DFT results

Pt2Ni2GeSi3 in Pm, neutral Si vacancy (next to 4 Ni, 2 Pt and 2 Si), 32-atom cell, from the pure elements
functional: PBE
remark: doubtful: it includes the strain energy of another functional's geometry
formation energy E_f: 1.3 eV

α-mercuric sulfide, thallium dopant on a mercury site, 1 in 12
functional: PBE+D3(BJ)
cell parameter a: 4.114 Å
unit cell dimension c: 9.618 Å
mean dopant–neighbour distance over the 2 closest atoms: 2.756 Å
ΔV/V (per-atom volumes): -0.649 %